Simulation summary

| Formula | Space group | Case | Theory | Result | lab value |
|---|---|---|---|---|---|
| TaIr₂Al₅ | I4/mmm | at the lattice parameters of TaCo₂Al₅ | DFT-r2SCAN | C33 365.5 GPa; C44 158.7 GPa; Hill-averaged Poisson ratio 0.259; longitudinal sound speed in the polycrystalline material 6.496 km s⁻¹; transverse wave speed cT in a polycrystalline solid 3.703 km s⁻¹; Debye temperature from elastic constants 514.8 K | - |
| Ta₂RuGe₂ | P4/mbm | at the lattice parameters of Hf₂RuGe₂ | DFT-PBEsol | C33 206.7 GPa; C44 79.59 GPa; Hill-averaged Poisson ratio 0.279; longitudinal sound speed in the polycrystalline material 4.618 km s⁻¹; transverse wave speed cT in a polycrystalline solid 2.556 km s⁻¹; Debye temperature from elastic constants 331.5 K | - |
| BaLaTi₂O₅ | P4/mmm | - | DFT-PBEsol | C33 213.4 GPa; C44 78.60 GPa; Hill-averaged Poisson ratio 0.268; longitudinal sound speed in the polycrystalline material 6.672 km s⁻¹; transverse wave speed cT in a polycrystalline solid 3.756 km s⁻¹; Debye temperature from elastic constants 526.7 K | - |
| V4GaC2As | P-6m2 | - | DFT-r2SCAN | C33 326.9 GPa; C44 164.8 GPa; Hill-averaged Poisson ratio 0.233; longitudinal sound speed in the polycrystalline material 7.481 km s⁻¹; transverse wave speed cT in a polycrystalline solid 4.412 km s⁻¹; Debye temperature from elastic constants 639.2 K | - |
| Al₂SbBi | P4̄m2 | - | DFT-r2SCAN | C33 77.54 GPa; C44 37.38 GPa; Hill-averaged Poisson ratio 0.256; longitudinal sound speed in the polycrystalline material 4.155 km s⁻¹; transverse wave speed cT in a polycrystalline solid 2.381 km s⁻¹; Debye temperature from elastic constants 251.2 K | - |
| LaAsO₃ | R3m | - | DFT-r2SCAN | C33 29.66 GPa; C44 12.85 GPa; Hill-averaged Poisson ratio 0.389; longitudinal sound speed in the polycrystalline material 3.890 km s⁻¹; transverse wave speed cT in a polycrystalline solid 1.656 km s⁻¹; Debye temperature from elastic constants 204.8 K | - |
| ST12 elemental silicon | - | - | DFT-r2SCAN | C33 131.2 GPa; C44 72.40 GPa; Hill-averaged Poisson ratio 0.177; Vickers hardness (empirical model) 10.47 GPa; longitudinal sound speed in the polycrystalline material 8.336 km s⁻¹; transverse wave speed cT in a polycrystalline solid 5.220 km s⁻¹ | Si (Fd-3m): longitudinal speed of sound = 8.4 km/s (298 K); Si (amorphous): Poisson's ratio = 0.22 (298 K); Si (cubic, Fd-3m): Knoop hardness = 1150 kgf/mm² (298 K); Si (diamond, Fd-3m): transverse speed of sound = 5.845 km/s (298 K) |
| NiTl₂F₆ | P3̄m1 | at the lattice parameters of PdTl₂F₆ | DFT-r2SCAN | C33 29.98 GPa; C44 4.71 GPa; Hill-averaged Poisson ratio 0.352; longitudinal sound speed in the polycrystalline material 1.991 km s⁻¹; transverse wave speed cT in a polycrystalline solid 0.952 km s⁻¹; Debye temperature from elastic constants 127.2 K | - |
| SiSb | R3m | - | r2SCAN+D3(BJ) | C33 25.33 GPa; C44 11.68 GPa; Hill-averaged Poisson ratio 0.209 | - |
| SrSbAsO₆ | P312 | - | DFT-PBEsol | C33 121.5 GPa; C44 43.59 GPa; median ħω of optical transitions 9.425 eV; Hill-averaged Poisson ratio 0.289; longitudinal sound speed in the polycrystalline material 5.887 km s⁻¹; transverse wave speed cT in a polycrystalline solid 3.207 km s⁻¹ | - |
| RbTlZn₂Bi₂ | P3̄m1 | - | DFT-r2SCAN | C33 25.14 GPa; C44 12.27 GPa; Hill-averaged Poisson ratio 0.257; longitudinal sound speed in the polycrystalline material 2.541 km s⁻¹; transverse wave speed cT in a polycrystalline solid 1.454 km s⁻¹; Debye temperature from elastic constants 149.4 K | - |
| Ni₂PtAl₃ | P3m1 | - | DFT-r2SCAN | C33 341.9 GPa; C44 63.51 GPa; Hill-averaged Poisson ratio 0.313; longitudinal sound speed in the polycrystalline material 5.527 km s⁻¹; transverse wave speed cT in a polycrystalline solid 2.882 km s⁻¹; Debye temperature from elastic constants 404.2 K | - |
| Ni₉ZnAs₂ | P4/mmm | - | DFT-r2SCAN | C33 274.9 GPa; C44 102.1 GPa; Hill-averaged Poisson ratio 0.323; longitudinal sound speed in the polycrystalline material 5.798 km s⁻¹; transverse wave speed cT in a polycrystalline solid 2.962 km s⁻¹; Debye temperature from elastic constants 443.0 K | - |
| InGa₃Al₃P₇ | R3m | - | DFT-PBEsol | C33 164.6 GPa; C44 40.13 GPa; Hill-averaged Poisson ratio 0.266; Vickers hardness (empirical model) 6.907 GPa; longitudinal sound speed in the polycrystalline material 6.386 km s⁻¹; transverse wave speed cT in a polycrystalline solid 3.607 km s⁻¹ | - |
| Cs₂Ca₂PAs | P4mm | - | DFT-r2SCAN | C33 34.89 GPa; C44 7.18 GPa; Hill-averaged Poisson ratio 0.274; longitudinal sound speed in the polycrystalline material 3.368 km s⁻¹; transverse wave speed cT in a polycrystalline solid 1.879 km s⁻¹; Debye temperature from elastic constants 188.4 K | - |
| NbW₃Se₇Te | P3m1 | - | GFN1-xTB (tight binding) | C33 100.1 GPa; C44 18.77 GPa; Hill-averaged Poisson ratio 0.269 | - |
| Rb₂SCl₄ | I4/mmm | - | AM05 | C33 20.37 GPa; C44 5.57 GPa; Hill-averaged Poisson ratio 0.255; longitudinal sound speed in the polycrystalline material 2.719 km s⁻¹; transverse wave speed cT in a polycrystalline solid 1.559 km s⁻¹; Debye temperature from elastic constants 158.9 K | - |
| TaNb2WC4 | R3m | - | DFT-r2SCAN | C33 571.9 GPa; C44 247.8 GPa; Hill-averaged Poisson ratio 0.236; longitudinal sound speed in the polycrystalline material 7.393 km s⁻¹; transverse wave speed cT in a polycrystalline solid 4.343 km s⁻¹; Debye temperature from elastic constants 644.8 K | - |
| BaHOBr | P6₃mc | at the lattice parameters of SrHOBr | DFT-r2SCAN | C33 103.6 GPa; C44 13.20 GPa; Hill-averaged Poisson ratio 0.404; longitudinal sound speed in the polycrystalline material 3.917 km s⁻¹; transverse wave speed cT in a polycrystalline solid 1.570 km s⁻¹; Debye temperature from elastic constants 194.5 K | - |
| MgScBi | P4/nmm | - | DFT-r2SCAN | C33 111.1 GPa; C44 20.37 GPa; Hill-averaged Poisson ratio 0.268; longitudinal sound speed in the polycrystalline material 3.632 km s⁻¹; transverse wave speed cT in a polycrystalline solid 2.045 km s⁻¹; Debye temperature from elastic constants 230.3 K | - |
| Al₅PtPd₂ | I4/mmm | at the lattice parameters of Al₅PtNi₂ | DFT-PBEsol | C33 285.7 GPa; C44 103.8 GPa; Hill-averaged Poisson ratio 0.327; longitudinal sound speed in the polycrystalline material 6.363 km s⁻¹; transverse wave speed cT in a polycrystalline solid 3.223 km s⁻¹; Debye temperature from elastic constants 454.6 K | - |
| Li2SnBr6 | P-31m | - | r2SCAN+D3(BJ) | C33 21.34 GPa; C44 3.32 GPa; Hill-averaged Poisson ratio 0.268 | - |
| BaZnGe₂O₆ | R3̄ | - | DFT-r2SCAN | C33 198.3 GPa; C44 19.27 GPa; Hill-averaged Poisson ratio 0.313; longitudinal sound speed in the polycrystalline material 5.805 km s⁻¹; transverse wave speed cT in a polycrystalline solid 3.028 km s⁻¹; Debye temperature from elastic constants 416.9 K | - |
| Sr4Bi2O | I4mm | - | DFT-r2SCAN | C33 50.70 GPa; C44 24.54 GPa; Hill-averaged Poisson ratio 0.217; longitudinal sound speed in the polycrystalline material 3.531 km s⁻¹; transverse wave speed cT in a polycrystalline solid 2.123 km s⁻¹; Debye temperature from elastic constants 220.7 K | - |
| MoAu₇ | P6̄m2 | - | DFT-HSE06 | C33 266.6 GPa; C44 39.85 GPa; Hill-averaged Poisson ratio 0.390; longitudinal sound speed in the polycrystalline material 3.479 km s⁻¹; transverse wave speed cT in a polycrystalline solid 1.478 km s⁻¹; Debye temperature from elastic constants 192.6 K | - |
| LiZn₂AlSe₄ | I4̄ | - | DFT-PBEsol | C33 73.24 GPa; C44 29.91 GPa; Hill-averaged Poisson ratio 0.310; longitudinal sound speed in the polycrystalline material 4.321 km s⁻¹; transverse wave speed cT in a polycrystalline solid 2.268 km s⁻¹; Debye temperature from elastic constants 267.8 K | - |
| MoPd5 | P-62m | - | DFT-PBEsol | C33 398.6 GPa; C44 40.42 GPa; Hill-averaged Poisson ratio 0.370; longitudinal sound speed in the polycrystalline material 5.149 km s⁻¹; transverse wave speed cT in a polycrystalline solid 2.337 km s⁻¹; Debye temperature from elastic constants 321.5 K | - |
| hP12-WB2 | P63/mmc | - | DFT-r2SCAN | C33 705.3 GPa; C44 240.0 GPa; Hill-averaged Poisson ratio 0.218; longitudinal sound speed in the polycrystalline material 7.216 km s⁻¹; transverse wave speed cT in a polycrystalline solid 4.332 km s⁻¹; Debye temperature from elastic constants 682.6 K | - |
| COTe | R3m | - | PBEsol+D3(BJ) | C33 47.17 GPa; C44 4.18 GPa; Hill-averaged Poisson ratio 0.230 | - |
| CsBiS2 | R3m | - | DFT-r2SCAN | C33 77.14 GPa; C44 20.71 GPa; Hill-averaged Poisson ratio 0.275; longitudinal sound speed in the polycrystalline material 3.533 km s⁻¹; transverse wave speed cT in a polycrystalline solid 1.969 km s⁻¹; Debye temperature from elastic constants 208.2 K | - |
| HfTi₃C₂N₂ | R3̄m | - | DFT-r2SCAN | C33 522.4 GPa; C44 200.7 GPa; Hill-averaged Poisson ratio 0.205; longitudinal sound speed in the polycrystalline material 8.447 km s⁻¹; transverse wave speed cT in a polycrystalline solid 5.143 km s⁻¹; Debye temperature from elastic constants 774.8 K | - |
| MgSc₂GeO₆ | R3 | - | DFT-r2SCAN | C33 243.8 GPa; C44 90.61 GPa; Hill-averaged Poisson ratio 0.276; longitudinal sound speed in the polycrystalline material 8.151 km s⁻¹; transverse wave speed cT in a polycrystalline solid 4.531 km s⁻¹; Debye temperature from elastic constants 683.3 K | - |